Calculations on heavily carbon-doped AlP (F-43m, 1.5×10²¹ dopant atoms/cm³ on 6.25% of the phosphorus sites) (periodic array of neutral dopants, at the undoped r2SCAN lattice, no spin-orbit coupling) with r2SCAN meta-GGA (remark: the same calculation in HSE06 missed its lab check) yield a hole optical mass from rigid-band filling of the pure host to the same carrier concentration of 0.666 m_0 and an unscreened plasma energy of the undoped host in the rigid-band approximation at the same hole concentration of 1.77 eV. With TASK on r2SCAN geometries, we obtain for heavily doped BP (F-43m) with 1.56% substitution of B by Si ([Si] = 6.7×10²⁰ cm⁻³) (periodic array of neutral dopants, at the undoped r2SCAN lattice, no spin-orbit coupling) (remark: the same calculation in HSE06 missed its lab check) a m*_opt (undoped host, rigid bands, same electron concentration) of 0.352 m_0 and a bare plasma energy for the same number of electrons in the rigid bands of the undoped host of 1.62 eV. Calculations on anatase TiO₂ (I41/amd) doped with Sb on 6.25% of the Ti sites (1.8×10²¹ cm⁻³) (periodic array of neutral dopants, at the undoped r2SCAN lattice, no spin-orbit coupling) with LAK on r2SCAN geometries (remark: the same calculation in HSE06 missed its lab check) yield a m*_opt (undoped host, rigid bands, same electron concentration) of 1.14 m_0 and a bare plasma energy for the same number of electrons in the rigid bands of the undoped host of 1.49 eV. With HSE06 on r2SCAN geometries, we obtain for anatase TiO₂ (I41/amd) doped with Ta on 6.25% of the Ti sites (1.8×10²¹ cm⁻³) (periodic array of neutral dopants, at the undoped r2SCAN lattice, no spin-orbit coupling) (remark: this method missed its lab check) a m*_opt (undoped host, rigid bands, same electron concentration) of 1.01 m_0 and a bare plasma energy for the same number of electrons in the rigid bands of the undoped host of 1.58 eV. Calculations on 2H-MoSe2 (P63/mmc) with Br on 2.08% of the Se sites (6.7×10²⁰ cm⁻³) (bulk layered crystal, periodic array of neutral dopants, at the undoped r2SCAN+rVV10 lattice, no spin-orbit coupling) with LAK on r2SCAN+rVV10 geometries (remark: the same calculation in HSE06 missed its lab check; the sampled k-points may miss some valleys) yield an electron effective mass from the plasma frequency (undoped host in jellium, same n) of 0.679 m_0 and a bare free-carrier plasmon energy of the impurity-free host with the same number of added electrons in jellium of 1.17 eV.